Computed values

According to r²SCAN+U, BaCr2(SeO3)4 (space group P-1) has a largest local spin moment inside an integration sphere of 2.43 μ_B.

According to r²SCAN, La3PdAu3 (space group No. 44) has a ΔE_f of -0.9 eV atom⁻¹.

At the r²SCAN level, HfZr2Rh2PdAl3 (space group No. 38) shows a stiffness matrix element C44 of 67.4 GPa, a stiffness matrix element C55 of 85.8 GPa and a stiffness matrix element C66 of 90.5 GPa.

According to r²SCAN, Ba3PtAg (space group No. 65) has a L* value of 67, an a* (CIELAB colour) of 7, a b* coordinate in CIELAB colour space of 13 and a CIELAB chroma C* of 15.